DFT results

Within r²SCAN with spin–orbit coupling + Boltzmann transport with a constant mean free path, TaCoB2 (Pnma) (r2SCAN structure, axes b < a < c) (remark: the same calculation in r2SCAN missed its lab check; a component's sign depends on the scattering that is assumed) is found to have an ordinary weak-field Hall coefficient at 295 K (negative if electron-like) (field along a) of 8.22 ×10⁻¹⁰ m³/C, an ordinary weak-field Hall coefficient at 295 K (negative if electron-like) (field along b) of 3.91 ×10⁻¹⁰ m³/C, an ordinary weak-field Hall coefficient at 295 K (negative if electron-like) (field along c) of -0.122 ×10⁻¹⁰ m³/C and an ordinary weak-field Hall coefficient at 295 K (negative if electron-like) (averaged over directions) of 4.00 ×10⁻¹⁰ m³/C.
An O atom (neighbours Ga at 1.87 Å (which has 4 O), Ga at 1.90 Å (4 O), Ga at 1.92 Å (4 O); 2.81 Å from the defect) at an O vacancy (charge 0; the missing O was bonded to 3 Ga; nearest metals Ga at 1.5 Å, Ga at 1.6 Å, Ga at 2.2 Å, Ga at 3.4 Å and Ga at 3.5 Å) in amorphous Ga2O3 was studied in LAK ΔSCF on r²SCAN geometries (remark: not checked against measurements; a learned potential made the glass), where its core-level O 1s binding-energy shift (relative to its element's mean in the defect-free film) equals 0.75 eV.
Within r²SCAN+rVV10, one NH3 molecule in organosilicate glass (SiCOH) with CH3/Si = 2/3 (Si27C18O45H54 model) (at one cell's bottleneck, centred 2.18 Å from the nearest atom of the undisturbed glass, closest contact H to H 2.12 Å) (remark: not checked against measurements; the glass is a bond-switching model) is found to have a barrier to permeation (highest point of the easiest path through the glass, relative to the free gas) of -0.19 eV, a barrier to diffusion (highest point of the easiest path through the glass, relative to the lowest site) of 0.16 eV and a zero-point correction to the barrier to permeation of 0.06 eV.
Within PBEsol, substitutional N on the O site (N_O) in MgO (Fm-3m) (charge +1, 2 unpaired electrons) is found to have a distance from N to Mg (the 6 nearest Mg) of 2.17 Å.